DFT results

BaRhPdBi₂(013) surface (P2₁/m); r2SCAN+rVV10; work function 3.68 eV
Cd₁₂Zn₃InNTe₁₅ (R3m); hybrid DFT (HSE06); ΔEf -0.50 eV/atom